DFT results

Ac2TlIn (Fm-3m)
functional: r2SCAN
number of 6p electrons per thallium atom in filled states: 1.9
occupied Tl 6p band center relative to the Fermi level: -1.73 eV
number of 5s electrons per indium atom in filled states: 1.2
occupied In 5s band center relative to the Fermi level: -5.36 eV
number of 5p electrons per indium atom in filled states: 2.0
occupied In 5p band center relative to the Fermi level: -1.60 eV

YbMnIrGe2 (I-4m2)
functional: r2SCAN
number of 5d electrons per iridium atom in filled states: 8.1
occupied Ir 5d band center relative to the Fermi level: -3.08 eV
number of 4s electrons per germanium atom in filled states: 1.3
occupied Ge 4s band center relative to the Fermi level: -9.56 eV
number of 4p electrons per germanium atom in filled states: 3.0
occupied Ge 4p band center relative to the Fermi level: -3.69 eV

C₁₃H₁₀ClFO₃S₂ (#2)
functional: r2SCAN+rVV10
number of 2p electrons per carbon atom in filled states: 2.6
centroid of the occupied C 2p PDOS (E_VBM = 0): -5.39 eV
number of 1s electrons per hydrogen atom in filled states: 0.7
centroid of the occupied H 1s PDOS (E_VBM = 0): -5.47 eV
number of 2p electrons per oxygen atom in filled states: 4.4
centroid of the occupied O 2p PDOS (E_VBM = 0): -3.68 eV

NaRaIrH₆ (#216)
functional: r2SCAN
number of 5d electrons per iridium atom in filled states: 8.2
centroid of the occupied Ir 5d PDOS (E_VBM = 0): -1.06 eV
number of 1s electrons per hydrogen atom in filled states: 1.3
centroid of the occupied H 1s PDOS (E_VBM = 0): -2.17 eV

Rh2TaGa (I4/mmm)
functional: r2SCAN
number of 4d electrons per rhodium atom in filled states: 8.3
occupied Rh 4d band center relative to the Fermi level: -3.52 eV
number of 5d electrons per tantalum atom in filled states: 3.8
occupied Ta 5d band center relative to the Fermi level: -3.69 eV
number of 4s electrons per gallium atom in filled states: 1.1
occupied Ga 4s band center relative to the Fermi level: -7.97 eV

Ca₃Cu₅Ga₆ (#59)
functional: r2SCAN
number of 3d electrons per copper atom in filled states: 9.7
occupied Cu 3d band center relative to the Fermi level: -3.36 eV
number of 4s electrons per gallium atom in filled states: 1.3
occupied Ga 4s band center relative to the Fermi level: -6.42 eV
number of 4p electrons per gallium atom in filled states: 2.7
occupied Ga 4p band center relative to the Fermi level: -2.92 eV

SrPd₂Zn₂ (#139)
functional: r2SCAN
number of 4d electrons per palladium atom in filled states: 9.6
occupied Pd 4d band center relative to the Fermi level: -3.04 eV
number of 3d electrons per zinc atom in filled states: 10
occupied Zn 3d band center relative to the Fermi level: -7.31 eV

Sc₃RhGa₃Si₂ (#189)
functional: r2SCAN
number of 4p electrons per gallium atom in filled states: 2.3
occupied Ga 4p band center relative to the Fermi level: -4.05 eV
number of 3p electrons per silicon atom in filled states: 3.1
occupied Si 3p band center relative to the Fermi level: -3.57 eV